{"compound": "electron ionization of gaseous LaH2(OH) with neutral loss of LaH2 to leave OH⁺ and 2 free electrons", "method": "ωB97M-V//ωB97X-D3(BJ)", "remark": "not checked against measurements", "Eth (thermochemical, 0 K) [eV]": 18.50}
{"compound": "hydrogen interstitial defect in a-Ga-Zn-O, Ga/Zn = 1/1", "system": "in charge state +1, bonded as H–O(Ga)2 with O–Ga distances 1.83, 1.92 Å, next O 1.57 Å from H", "method": "r2SCAN", "remark": "a learned potential made the glass; this method's wavenumbers just missed their lab check", "ν_O-H (harmonic) [cm⁻¹]": 2736, "bond length d(O-H) [Å]": 1.013, "QB(H) [e]": 0.64}
{"compound": "gas-phase reaction MoCp(CO)2(NO) → MoCp(CO)(NO) + CO", "method": "r2SCAN-D4//PBE0-D3(BJ)", "remark": "this method missed its lab check; a ground state's spin is unsure", "reaction enthalpy for bond cleavage at 298 K [kJ/mol]": 237.9}
{"compound": "cleavage of the Ga–N bond by HF in water for the Ga(OH)2(H2O)-NHGa(OH)2(H2O) cluster model of GaN", "system": "explicit solvation by 3 further H2O, 1 mol dm⁻³ etchant, mechanism in which the metal first coordinates the new ligand", "method": "r2SCAN-D4/SMD//B3LYP-D4", "remark": "this method missed its lab check; includes the metal's uptake of water; the metal may hold too few waters; forms with a further bridge, which can be much lower, were left out", "ΔG of the reactant complex vs. separated reactants (25 °C) [kJ/mol]": -18.4, "free energy of TS1 (Ga–F formation with H transfer) relative to the isolated reactants at 25 °C [kJ/mol]": 3.4, "Gibbs energy with respect to the infinitely separated reactants of the intermediate with the bond intact and a new group other than water coordinated to the metal at 25 °C [kJ/mol]": -34.0, "ΔG_TS2 relative to the free reactants (Ga-N breaking, T = 25 °C) [kJ/mol]": 17.4, "ΔGPC relative to isolated reactants (T = 25 °C) [kJ/mol]": -47.1}
{"compound": "hcp Mg", "space_group": "P63/mmc, #194", "method": "PBEsol", "remark": "not checked against measurements", "e-ph coupling constant": 0.244, "a-axis transport EPC constant": 0.204, "λtr along the c axis": 0.200, "ωln (log-averaged phonon frequency) [meV]": 20.5, "observed": "electron–phonon coupling constant = 0.29 (hcp, tunnelling, proximity tunnel effect)"}
{"compound": "In-Ga-Zn oxide (amorphous, 1:1:4 metal atomic ratio)", "system": "O atom (neighbours Zn at 1.97 Å (which has 5 O), Zn at 1.97 Å (4 O), Zn at 2.00 Å (4 O); H at 2.26 Å; 2.26 Å from the defect) with the most spin in its sphere at interstitial H (charge 0; as H on metal; nearest metals Zn at 1.8 Å, Zn at 1.9 Å, Zn at 2.9 Å, Zn at 2.9 Å and Ga at 3.2 Å)", "method": "r2SCAN", "remark": "a learned potential made the glass; this form is never the stable one in HSE06", "isotropic component of the ¹⁷O hyperfine tensor [MHz]": -66.0, "smallest-magnitude ¹⁷O A-tensor principal component [MHz]": -21.0, "intermediate-magnitude principal component of the oxygen-17 hyperfine interaction [MHz]": -21.0, "principal value of A(¹⁷O) with the largest magnitude [MHz]": -156}
{"compound": "NH2/H-terminated AlN(10-10) (one NH2 on each surface Al, one H on each surface N)", "system": "band of the rock of CH3 bonded to N (mixed with the rock of CH3 bonded to C; the 2nd highest in wavenumber of 3 such; 5 modes per cell) at the reacting site after the step N-H* + Hf(NEtMe)4 → N-Hf(NEtMe)3* + HNEtMe, in-plane cell area of 0.9 nm²", "method": "r2SCAN+rVV10", "remark": "noisy force constants; the product may have lower forms", "intensity-weighted mean harmonic frequency [cm⁻¹]": 1135, "harmonic freq. (deuterated, H → D) [cm⁻¹]": 964}
{"compound": "thermal ALD of NiSi on Ni/Si-terminated NiSi(111) from Ni(CH2CHCH2)Cp, then SiH2Cl2", "system": "doses: 10 Pa for 2 s then 100 Pa for 10 s, with 5 s purges", "method": "a mean-field microkinetic model on RPBE//rev-vdW-DF2 (worse than guessing on published processes)", "remark": "this model missed its lab check; the model has no sink for the precursor's carbon, so any that stays limits growth; no growth of NiSi, with solid C favoured; that may be false, as this functional puts deposition too far uphill", "net Ni loading per cycle at T = 200 °C [atoms/nm²]": 0.00, "net Si loading per cycle at T = 200 °C [atoms/nm²]": 0.00, "net Ni loading per cycle at T = 400 °C [atoms/nm²]": 0.00, "net Si loading per cycle at T = 400 °C [atoms/nm²]": 0.00}